Computed values

Calculations on Si(OSiH3)3-H + NH2O⁻ (Si-H cleavage in water, Si native oxide cluster model) (3 further explicit waters, etchant at 1 mol/L, associative path) with ωB97M-V/SMD//B3LYP-D4 (remark: this method missed its lab check; the change with temperature is unreliable) yield an overall free-energy barrier ΔG‡ (80 °C, largest climb from the reactants or any earlier minimum) of 56.9 kJ/mol and a log10 k (Eyring, per bond, k in s⁻¹, 80 °C, 1 M etchant) of 4.4.
With ωB97M-V/SMD//B3LYP-D4, we obtain for the aqueous oxidation of the Ge-Ge bond of Ge(GeH3)(OH)2-GeH3 (a cluster model of germanium) by peracetic acid with HF (3 further explicit waters, etchant at 1 mol/L, its parts already together, multistep oxidation) (remark: this method missed its lab check; the change with temperature is unreliable; B3LYP-D4 and ωB97M-V disagree, so the saddle may be misplaced; probably too high, as this functional overestimates saddles with a long O-O bond; ωB97M-V's barriers for Ge and SiGe are far above those from measured etch rates) an overall free-energy barrier ΔG‡ (80 °C, largest climb from the reactants or any earlier minimum) of 106.0 kJ/mol and a log₁₀(k_TST/s⁻¹) per bond (80 °C, [preassociated etchant] = 1 M) of -2.8.
With ωB97M-V/SMD//B3LYP-D4, we obtain for the aqueous cleavage of the Si-N bond of Si(CH3)(NH2)2-NHSiH3 (a cluster model of SiCN) by water (3 further explicit waters, in pure water, associative path) (remark: this method missed its lab check; the change with temperature is unreliable; ωB97M-V's Si-N barriers are far below those from measured etch rates) an overall free-energy barrier ΔG‡ (80 °C, largest climb from the reactants or any earlier minimum) of 85.9 kJ/mol, a log10 of the pseudo-first-order Eyring rate constant per bond in s⁻¹ at 80 °C in pure water of 0.2, an overall free-energy barrier ΔG‡ (160 °C, largest climb from the reactants or any earlier minimum) of 99.7 kJ/mol and a log10 of the pseudo-first-order Eyring rate constant per bond in s⁻¹ at 160 °C in pure water of 0.9.
With ωB97M-V/SMD//B3LYP-D4, we obtain for the Si-N cleavage reaction in the SiN_x wet etch by aqueous HF (model cluster Si(OH)F2-NHSiH3) (3 further explicit waters, etchant at 1 mol/L, associative path) (remark: this method missed its lab check; the change with temperature is unreliable; ωB97M-V's Si-N barriers are far below those from measured etch rates) an overall free-energy barrier ΔG‡ (80 °C, largest climb from the reactants or any earlier minimum) of 45.1 kJ/mol and a log10 k (Eyring, per bond, k in s⁻¹, 80 °C, 1 M etchant) of 6.2.
With ωB97M-V/SMD//B3LYP-D4, we obtain for water-induced Ge–O bond scission in aqueous Ge(OGeH3)(OH)2-OGeH3 (a molecular model of GeO2) (3 further explicit waters, in pure water, associative path) (remark: this method missed its lab check; the change with temperature is unreliable) an overall free-energy barrier ΔG‡ (80 °C, largest climb from the reactants or any earlier minimum) of 77.2 kJ/mol, a log10 of the pseudo-first-order Eyring rate constant per bond in s⁻¹ at 80 °C in pure water of 1.4, an overall free-energy barrier ΔG‡ (160 °C, largest climb from the reactants or any earlier minimum) of 93.3 kJ/mol and a log10 of the pseudo-first-order Eyring rate constant per bond in s⁻¹ at 160 °C in pure water of 1.7.
Calculations on the aqueous cleavage of the Y-O bond of Y(OH)2(H2O)-OSi(OH)3 (a cluster model of a silicate of Y) by OH⁻ (3 further explicit waters, etchant at 1 mol/L, hydrolysis) with ωB97M-V/SMD//B3LYP-D4 (remark: this method missed its lab check; the change with temperature is unreliable; the metal has fewer neighbors than in many solids, so may react far more easily than its film; the metal may hold too few waters; ωB97M-V's barriers on metals are below measured ones; forms with a further bridge, which can be much lower, were left out) yield an overall free-energy barrier ΔG‡ (80 °C, largest climb from the reactants or any earlier minimum) of 38.6 kJ/mol and a log10 k (Eyring, per bond, k in s⁻¹, 80 °C, 1 M etchant) of 7.2.
Calculations on the aqueous oxidation of the Si-Si bond of SiH2(OH)-Si(SiH3)(GeH3)2 (a cluster model of SiGe) by peracetic acid (3 further explicit waters, etchant at 1 mol/L, multistep oxidation) with ωB97M-V/SMD//B3LYP-D4 (remark: this method missed its lab check; the change with temperature is unreliable) yield an overall free-energy barrier ΔG‡ (80 °C, largest climb from the reactants or any earlier minimum) of 91.5 kJ/mol and a log10 k (Eyring, per bond, k in s⁻¹, 80 °C, 1 M etchant) of -0.7.
With ωB97M-V/SMD//B3LYP-D4, we obtain for the aqueous cleavage of the Si-N bond of Si(NH2)3-NHSiH3 (a cluster model of silicon nitride) by H2PO4⁻ (3 further explicit waters, etchant at 1 mol/L, associative path) (remark: this method missed its lab check; the change with temperature is unreliable; probably overstates the barrier, as another protonated group would leave first; ωB97M-V's Si-N barriers are far below those from measured etch rates) an activation free energy at 80 °C (largest rise from the reactants or any earlier minimum, on or off the pathway) of 45.1 kJ/mol, a log10 k (Eyring, per bond, k in s⁻¹, 80 °C, 1 M etchant) of 6.2, an activation free energy at 160 °C (largest rise from the reactants or any earlier minimum, on or off the pathway) of 57.5 kJ/mol and a log10 k (Eyring, per bond, k in s⁻¹, 160 °C, 1 M etchant) of 6.0.
With ωB97M-V/SMD//B3LYP-D4, we obtain for aqueous Si–Si bond cleavage in SiH(SiH3)2-SiH3 (a cluster model of silicon) by H2O with the assistance of HF (3 further explicit waters, etchant at 1 mol/L, direct path with no adduct) (remark: this method missed its lab check; the change with temperature is unreliable) an overall free-energy barrier ΔG‡ (80 °C, largest climb from the reactants or any earlier minimum) of 163.9 kJ/mol and a log10 k (Eyring, per bond, k in s⁻¹, 80 °C, 1 M etchant) of -11.4.
With ωB97M-V/SMD//B3LYP-D4, we obtain for the aqueous cleavage of the Ti-O bond of Ti(OH)2F-OTi(OH)3 (a cluster model of TiO2) by water (3 further explicit waters, in pure water, hydrolysis) (remark: this method missed its lab check; the change with temperature is unreliable; the metal has fewer neighbors than in many solids, so may react far more easily than its film; the metal may hold too few waters; ωB97M-V's barriers on metals are below measured ones; forms with a further bridge, which can be much lower, were left out) an overall free-energy barrier ΔG‡ (80 °C, largest climb from the reactants or any earlier minimum) of 50.5 kJ/mol, a log10 of the pseudo-first-order Eyring rate constant per bond in s⁻¹ at 80 °C in pure water of 5.4, an overall free-energy barrier ΔG‡ (160 °C, largest climb from the reactants or any earlier minimum) of 66.6 kJ/mol and a log10 of the pseudo-first-order Eyring rate constant per bond in s⁻¹ at 160 °C in pure water of 4.9.
Calculations on the aqueous cleavage of the Si-Si bond of SiH2(OH)-SiH2CH3 (a cluster model of carbon-doped silicon) by OH⁻ (3 further explicit waters, etchant at 1 mol/L, associative path) with ωB97M-V/SMD//B3LYP-D4 (remark: this method missed its lab check; the change with temperature is unreliable) yield an overall free-energy barrier ΔG‡ (80 °C, largest climb from the reactants or any earlier minimum) of 56.2 kJ/mol and a log10 k (Eyring, per bond, k in s⁻¹, 80 °C, 1 M etchant) of 4.5.
With ωB97M-V/SMD//B3LYP-D4, we obtain for aqueous-phase silicon–nitrogen bond hydrolysis assisted by HF in silicon nitride modeled as the Si(NHSiH3)2(OH)-NHSiH3 cluster (3 further explicit waters, etchant at 1 mol/L, associative path) (remark: this method missed its lab check; the change with temperature is unreliable; ωB97M-V's Si-N barriers are far below those from measured etch rates) an overall free-energy barrier ΔG‡ (80 °C, largest climb from the reactants or any earlier minimum) of 73.0 kJ/mol and a log10 k (Eyring, per bond, k in s⁻¹, 80 °C, 1 M etchant) of 2.1.
Calculations on the aqueous cleavage of the Si-O bond of Si(OH)2-O in the ring Si(OH)2O(SiH2O)3 (a cluster model of SiO2) by OH⁻ (3 further explicit waters, etchant at 1 mol/L, associative path) with ωB97M-V/SMD//B3LYP-D4 (remark: this method missed its lab check; the change with temperature is unreliable) yield an overall free-energy barrier ΔG‡ (80 °C, largest climb from the reactants or any earlier minimum) of 67.1 kJ/mol and a log10 k (Eyring, per bond, k in s⁻¹, 80 °C, 1 M etchant) of 2.9.
With ωB97M-V/SMD//B3LYP-D4, we obtain for the aqueous cleavage of the Si-O bond of Si(CH3)3-OSi(OH)3 (a cluster model of a silylated oxide or low-k film) by HF with acetic acid (3 further explicit waters, etchant at 1 mol/L, its parts already together, associative path) (remark: this method missed its lab check; the change with temperature is unreliable) an overall free-energy barrier ΔG‡ (80 °C, largest climb from the reactants or any earlier minimum) of 104.0 kJ/mol and a log₁₀(k_TST/s⁻¹) per bond (80 °C, [preassociated etchant] = 1 M) of -2.5.
Calculations on the aqueous cleavage of the Si-C bond of Si(OH)3-CH2SiH3 (a cluster model of SiC or SiCO) by HF2⁻ (6 further explicit waters, etchant at 1 mol/L, associative path) with ωB97M-V/SMD//B3LYP-D4 (remark: this method missed its lab check; the change with temperature is unreliable) yield an overall free-energy barrier ΔG‡ (80 °C, largest climb from the reactants or any earlier minimum) of 161.4 kJ/mol and a log10 k (Eyring, per bond, k in s⁻¹, 80 °C, 1 M etchant) of -11.0.
Calculations on the aqueous cleavage of the Si-O bond of Si(OH)3-OSi(OH)3 (a cluster model of SiO2) by water (helped by H3PO4) (3 further explicit waters, etchant at 1 mol/L, associative path) with ωB97M-V/SMD//B3LYP-D4 (remark: this method missed its lab check; the change with temperature is unreliable; a lower path may exist) yield an overall free-energy barrier ΔG‡ (80 °C, largest climb from the reactants or any earlier minimum) of 103.8 kJ/mol, a log10 k (Eyring, per bond, k in s⁻¹, 80 °C, 1 M etchant) of -2.5, an overall free-energy barrier ΔG‡ (160 °C, largest climb from the reactants or any earlier minimum) of 122.9 kJ/mol and a log10 k (Eyring, per bond, k in s⁻¹, 160 °C, 1 M etchant) of -1.9.